First-principles data

hybrid DFT (HSE06) run on IrRhZnAl(110) surface [F4̄3m, no. 216], 6.3 Å film finished: calculated bandgap = 0.00 eV
r²SCAN+rVV10 run on Co5NiS8 [F-43m], Au substituting for Ni, 1 in 4 finished: density of states within about 0.4 eV of the Fermi energy = 0.566 states/eV per atom
HSE12 run on K₂TlVSe₄(001) surface [I4̄2m, no. 121], 7.6 Å film (remark: doubtful: it includes the strain energy of another functional's geometry) finished: γ_surf = 0.13 J/m^2
DFT (r2SCAN) run on Sn₃Si₄ [C2/m, no. 12], neutral Sn-on-Si antisite (SnSi) (site 4 of 4), 42-atom cell finished: density of states within about 0.4 eV of the Fermi energy = 0.027 states/eV per atom
DFT (PBEsol) run on MgEr₂(001) surface [I4/mmm, no. 139], 13.2 Å film (remark: doubtful) finished: density of states within about 0.2 eV of the Fermi energy = 5.729 states/eV per atom
DFT (r2SCAN) run on Zr₂Sn [P4/nmm, no. 129], Sb atom occupying a Sn lattice site (SbSn), 1 in 8 finished: density of states within about 0.4 eV of the Fermi energy = 0.748 states/eV per atom
hybrid DFT (HSE06) run on InAl3P3As [Cm], (010) surface, 9.9 Å film finished: calculated bandgap = 1.69 eV
DFT (r2SCAN) run on LaIrAl2 [R3m], In substituting for Al (site 2 of 2), 1 in 16 finished: density of states within about 0.4 eV of the Fermi energy = 0.651 states/eV per atom